Computed values

formation of the C<sub>2</sub>H<sub>4</sub>⁺/Ir(CO)⁻ ion pair in electron collisions with free Ir(C<sub>2</sub>H<sub>4</sub>)(CO) molecules / B2GP-PLYP-D3(BJ)//ωB97X-D3(BJ) (remark: not checked against measurements; includes a large, rough spin-orbit shift) / thermochemical threshold energy at 0 K 10.50 eV
porous organosilicate glass (SiCOH) with two methyl groups to three Si (modelled as Si27C18O45H54), reaction Si-O + HBr → Si-Br + H-O of one molecule with one Si-O bond, at one 1.63 Å bond picked for a low product, with the attacked Si bonded to 3 O and 1 C, and the leaving O to 2 Si at an angle of 151° to the bond / rev-vdW-DF2 on r2SCAN+rVV10 geometries (remark: barely checked against measurements; the glass is a bond-switching model; probably about 0.2 eV too low, to judge by coupled cluster on molecules) / transition-state energy (relative to the free gas and the empty glass) 0.83 eV / activation barrier (from the molecule's lowest state beside the bond) 1.16 eV
Ti(NH)Cl₃* → TiNCl₃* + H* on N/Ti-terminated TiN(100) / RPBE//rev-vdW-DF2 / activation barrier from the adsorbed reactant 1.63 eV
KTaO<sub>3</sub> perovskite, (001)-oriented film under +2% biaxial strain, Amm2 phase, pseudocubic axes with a ≤ b / PBEsol (remark: the same calculation in PBEsol on the r2SCAN+rVV10 structure missed its lab check) / optical permittivity along a 5.00 / optical permittivity along b 5.00 / optical permittivity along c 5.26
gaseous MoO(NH2)2, name: diamidooxomolybdenum / r2SCAN-D4//ωB97X-D3(BJ) (remark: not checked against measurements) / anion vertical detachment energy 0.90 eV
polar orthorhombic (Pca21) Hf<sub>0.5</sub>Zr<sub>0.5</sub>O<sub>2</sub> with Al on 6.25% of the cation sites and Ta on 6.25% of the cation sites, σ = 0, single SQS configuration, Hf<sub>14</sub>Zr<sub>14</sub>Al<sub>2</sub>Ta<sub>2</sub>O<sub>64</sub> / LDA (remark: not checked against measurements) / Hill bulk modulus 219 GPa / Hill shear modulus 108 GPa
underdense amorphous InGaZnO<sub>4</sub> of density 5.53 g/cm³, O vacancy holding two H (charge +1; as two H on metals; the missing O was bonded to 1 Ga and 2 Zn; nearest metals Zn at 1.8 Å, Ga at 2.2 Å, Zn at 2.5 Å, Zn at 3.3 Å and Ga at 3.7 Å) / HSE06 (remark: not checked against measurements; a learned potential made the glass; the structure isn't a minimum in HSE06) / energy relative to the mean of the two neighbouring charge states (positive if this form is never stable) 2.49 eV
tetragonal (P42/nmc) HfO2 with In on 6.25% of the cation sites and compensating vacancies on 1.56% of the O sites, clamped to the polar phase's (001) plane at 0% biaxial strain, in its own lowest orientation, one quasi-random Hf30In2O63 cell / LDA (remark: the same calculation in r2SCAN+rVV10 missed its lab check; the tetragonal cell is distorted, and is tetragonal only on average) / mean static permittivity (at fixed strain) 29.6 / static permittivity normal to the film (at fixed strain, with its fourfold axis in the film's plane) 34.5 / lowest principal static permittivity (at fixed strain) 19.9 / middle principal static permittivity (at fixed strain) 33.9 / highest principal static permittivity (at fixed strain) 35.2
gas-phase reaction PtCl2(CO)2 → PtCl(CO)2 + Cl / a collision-limit estimate on ωB97M(2)//PBE0-D3(BJ) with Lindemann falloff (remark: not checked against measurements) / log10 of an upper bound on the rate constant in s⁻¹ (300 °C, in 100 Pa of N2) -12.3
reaction TaO(OH)<sub>2</sub>(g) + e⁻ → Ta(OH)<sub>2</sub>⁺(g) + O⁻(g) + e⁻ / B2GP-PLYP-D3(BJ)//ωB97X-D3(BJ) (remark: not checked against measurements; a ground state's spin is unsure) / thermochemical threshold energy at 0 K 13.53 eV
H at the asymmetric 104° grain boundary (2 -3 5)/(-1 0 -1) in MnP-type NiSi, lowest configuration found in the search, areal density 3.16 solute atoms/nm² / r2SCAN (remark: not checked against measurements; the solute changed the boundary's structure; may depend on the cell's size) / segregation energy from its most stable site in bulk NiSi (negative if bound) (mean per solute atom) -0.69 eV
the reaction WO2I2* → WO2I* + I* on Si-terminated tetragonal WSi2(112) / RPBE//rev-vdW-DF2 (remark: this method puts whole depositions too far uphill; the surface itself rearranges) / reaction energy (each species adsorbed separately) -1.21 eV